Simulation summary

When Tl2CuZnScTe4 [R3m] (temperature: 600, bands: hse06, carriers: holes, doping: 19) is calculated with strained cells' stresses (r2SCAN), the longitudinal elastic constant cl (input to AMSET) is 64 GPa.

When Ni5Ir intermetallic [C2/m, No. 12] is calculated with DFT (PBEsol), the mean spin polarization of the phonon-limited electrical conductivity is 52 %, the largest phonon-limited transport spin polarisation along any direction is 58 %, the magnitude of the mean phonon-limited current spin polarization is 52 % and the smallest principal value of the phonon-limited resistivity tensor at 300 K is 11.54 μΩ·cm.

We ran r2SCAN, on the structure from r2SCAN, of the electrons alone, at long wavelengths on LiCaBr3Cl2 [Pnma] and found that its index of refraction computed with r²SCAN is 2.115 and its Δn (r2SCAN) is 1.248.

When InTaO2F2 [P4/mmm] is calculated with hybrid DFT (HSE06), the calculated Eg (direct) is 4.23 eV, the calculated electronic band gap Eg with SOC included is 3.09 eV, the density ρ is 6.08 g/cm3 and the energy relative to competing phases is 99 meV per atom.